Q: What does r2SCAN meta-GGA give for cubic ZrOS?
A: The net spin moment is 0.00 μB/atom.

Task: estimate the r²SCAN+rVV10 result for MgHgZn₂Se₄ (I-42m).
Answer: net spin moment 0.00 μB/atom

Q: What does r2SCAN meta-GGA give for Hf₅N₆H₂ (P-3m1)?
A: The net spin moment is 0.00 μB/atom.

Task: estimate the r²SCAN+rVV10 result for TeClF₅ (P1).
Answer: net spin moment 0.00 μB/atom

Q: What does r2SCAN meta-GGA give for ReIrSi₂ (Fm-3m)?
A: The net spin moment is 0.00 μB/atom.

Q: What does r²SCAN+rVV10 give for Mg₂MnN₂ (Ibca)?
A: The net spin moment is 0.00 μB/atom.

Q: What does r2SCAN meta-GGA give for CaS (P63/mmc)?
A: The net spin moment is 0.00 μB/atom.

Q: What does r2SCAN meta-GGA give for Ta₅Sn₂C₄ (P-3m1)?
A: The net spin moment is 0.00 μB/atom.

Task: estimate the r2SCAN meta-GGA result for Re₂B₂C (P6₃/mmc).
Answer: net spin moment 0.00 μB/atom

Task: estimate the r2SCAN meta-GGA result for InSiAsO6 (P312).
Answer: net spin moment 0.00 μB/atom

Task: estimate the r2SCAN meta-GGA result for GePBr (Pnma).
Answer: net spin moment 0.00 μB/atom

Task: estimate the r2SCAN meta-GGA result for W₂₃Re₃GeAs (P4mm).
Answer: net spin moment 0.00 μB/atom